Task: estimate the HISS result for an O vacancy with added NH near the interface of amorphous HfO2 on amorphous In2O3 (0.6 Å into the amorphous In2O3 from interface 1) (remark: one site in one model; a metastable level in HSE06; the passivant doesn't stay bonded at the defect; includes a wider rearrangement of the stack; the same calculation in HSE06 missed its lab check).
Answer: transition level above valence band of amorphous In2O3 (+3/+2) 1.67 eV